{"formula": "orthorhombic MoZr2", "sg": "Fmmm, #69", "xc": "RPBE", "DOS within ~0.4 eV of E_F [states/eV per atom]": 1.280}
{"formula": "fcc Pt", "xc": "GGA-PBE", "density ρ [g/cm^3]": 20.71, "average nearest-neighbor distance ⟨d_NN⟩ [Å]": 2.807, "a-axis length [Å]": 3.970, "mean separation ⟨d⟩ between platinum and its 12 closest neighbors [Å]": 2.807, "expt.": "density 21.46 g/cm³ (pure), a = 3.924 Å (cubic)"}
{"formula": "LaGaO3", "sg": "Pm-3m", "xc": "GGA-PBE", "electron band mass [m0]": 0.58}
{"formula": "tetragonal CuMn2NiSb2", "sg": "P-4m2, #115", "xc": "SCAN", "magnetization M [Bohr magnetons per atom]": 1.49}
{"formula": "Sn2SeS", "sg": "Pmc21", "xc": "rev-vdW-DF2", "computed bandgap energy [eV]": 0.62}
{"formula": "rhombohedral Mo3Nb2W3", "sg": "R-3m, #166", "case": "2:2 superlattice", "xc": "GGA-PBEsol", "computed bandgap energy [eV]": 0.00}
{"formula": "MoSTe", "case": "nanosheet, bilayer, one layer rotated by 180°, S directly above Mo", "xc": "HSEsol", "remark": "doubtful", "IP [eV]": 3.62}
{"formula": "tetragonal AgLi2Mg", "sg": "P4/mmm, #123", "case": "1:1 superlattice", "xc": "GGA-PBEsol", "DOS within ~0.4 eV of E_F [states/eV per atom]": 0.343, "shear modulus (VRH average) [GPa]": 15.45, "modulus of elasticity (Hill average) [GPa]": 40.57, "Poisson's ratio from the Hill-averaged bulk and shear moduli": 0.312}
{"formula": "trigonal CHfNZr", "sg": "P3m1, #156", "case": "4:4 superlattice", "xc": "GGA-PBEsol", "ΔH_f [eV/atom]": -1.34}
{"formula": "Fe2PdNi", "sg": "P4/mmm", "xc": "GGA-PBEsol", "a-axis length [Å]": 3.619, "unit-cell parameter c [Å]": 3.676, "density ρ [g/cm^3]": 9.547, "average nearest-neighbor distance ⟨d_NN⟩ [Å]": 2.559, "mean separation ⟨d⟩ between palladium and its 12 closest neighbors [Å]": 2.572}
{"formula": "K2SeBr3Cl3", "sg": "R3m", "case": "1 + 1 superlattice", "xc": "r²SCAN", "volume [A^3/atom]": 29.6}
{"formula": "monoclinic Al3As2Ga3P2Sb2", "sg": "Pc, #7", "case": "2:2 superlattice", "xc": "PET-OMAD-S (machine-learned potential)", "incompressibility [GPa]": 62}
{"formula": "tetragonal AsBiLi2Mg2", "sg": "P4mm, #99", "case": "1:1 superlattice", "xc": "r2SCAN+rVV10", "computed bandgap energy [eV]": 0.00}
{"formula": "GaS", "case": "sheet, two layers, parallel, S over Ga", "xc": "r2SCAN+D3(BJ)", "IP [eV]": 6.25}
{"formula": "rhombohedral Hg2SSe2TeZn2", "sg": "R3m, #160", "case": "1:1 superlattice", "xc": "Stillinger-Weber (force field)", "incompressibility [GPa]": 67}
{"formula": "K4Ag2AsP", "sg": "Amm2", "case": "1 + 1 superlattice", "xc": "optB88-vdW", "remark": "doubtful: it includes the strain energy of another functional's geometry", "ΔH_f [eV/atom]": -0.46}
{"formula": "tetragonal AuIrNb6", "sg": "P-4m2, #115", "case": "2:2 superlattice", "xc": "PET-MAD-S 1.6 (machine-learned potential)", "volume [A^3/atom]": 17.4}
{"formula": "SeTeW", "case": "nanosheet, bilayer, one layer rotated by 180°, Se directly above Te", "xc": "DFT-LDA", "remark": "doubtful", "CBM depth below vacuum [eV]": 3.42}
{"formula": "CoCuIn", "sg": "P3m1", "xc": "SevenNet-0 (machine-learned potential)", "elastic stiffness c44 [GPa]": 39.15, "highest Γ-point phonon frequency of the simulation cell [cm-1]": 268.1, "Poisson's ratio from the Hill-averaged bulk and shear moduli": 0.367, "longitudinal wave speed c_L in a polycrystal [km s⁻¹]": 4.671, "transverse wave speed c_T in a polycrystalline solid [km s⁻¹]": 2.139, "θ_D from the mean sound velocity [K]": 291.4}
{"formula": "Bi2STe2", "case": "nanosheet, bilayer, one layer rotated by 180°, Te directly above S", "xc": "r2SCAN+rVV10", "IP [eV]": 5.44}
{"formula": "CdZnSeTe", "sg": "R3m", "xc": "GGA-PBEsol", "ΔH_f [eV/atom]": -0.50}
{"formula": "monoclinic Mo4S4Se3Te", "sg": "Pm, #6", "xc": "LDA (VWN)", "computed bandgap energy [eV]": 0.58}
{"formula": "Al2B2N2AsP", "sg": "P3m1", "case": "2 + 2 superlattice", "xc": "GGA-PBE", "density ρ [g/cm^3]": 3.590, "average nearest-neighbor distance ⟨d_NN⟩ [Å]": 1.790, "a-axis length [Å]": 3.221, "unit-cell parameter c [Å]": 21.57, "mean separation ⟨d⟩ between phosphorus and its 3 closest neighbors [Å]": 2.006, "mean separation ⟨d⟩ between arsenic and its 3 closest neighbors [Å]": 2.044}
{"formula": "trigonal CeCu2LaSn2", "sg": "P-3m1, #164", "case": "1:1 superlattice", "xc": "GGA-PBEsol", "remark": "doubtful: the average over energy may be far from the value at the Fermi level itself, and can even change the other way", "DOS within ~0.4 eV of E_F [states/eV per atom]": 1.267, "spin polarization near the Fermi level [%]": 48.06}
{"formula": "monoclinic GeSiTi2Zr2", "sg": "C2/m, #12", "case": "2:2 superlattice", "xc": "GGA-PBEsol", "ΔH_f [eV/atom]": -0.70}
{"formula": "hexagonal InS2Ta", "sg": "P-6m2, #187", "xc": "AM05", "computed bandgap energy [eV]": 0.00}
{"formula": "trigonal HgSeTeZn", "sg": "P3m1, #156", "xc": "r²SCAN", "a-axis length [Å]": 4.304, "unit-cell parameter c [Å]": 7.207, "density ρ [g/cm^3]": 6.786, "average nearest-neighbor distance ⟨d_NN⟩ [Å]": 2.609, "mean separation ⟨d⟩ between tellurium and its 4 closest neighbors [Å]": 2.747}
{"formula": "orthorhombic BrClCsISn", "sg": "Pmm2, #25", "case": "2:2 superlattice", "xc": "r²SCAN", "directional harmonic mean hole mass ⟨1/m_h*⟩⁻¹ [m0]": 0.107}
{"formula": "tetragonal CrN2Ti", "sg": "P4/mmm, #123", "case": "3:3 superlattice", "xc": "MACE-MPA-0 (machine-learned potential)", "remark": "not the ground state", "volume [A^3/atom]": 9.3}
{"formula": "MoSe2", "case": "sheet", "xc": "GGA-PBE", "IP [eV]": 5.27}
{"formula": "trigonal Ga2InO6Sc", "sg": "P-3m1, #164", "case": "1:1 superlattice", "xc": "r²SCAN", "directional harmonic mean hole mass ⟨1/m_h*⟩⁻¹ [m0]": 2.453}
{"formula": "HfSTe", "case": "sheet, two layers, turned 180°, S over Te", "xc": "DFT-LDA", "DOS within ~0.2 eV of E_F [states/eV per atom]": 0.236}